Computed values

Compound, Theory, Density [g/cm3], Energy above the convex hull of competing phases [meV/atom]
hexagonal Cs2AgCrCl6, r2SCAN+U, 3.78, -11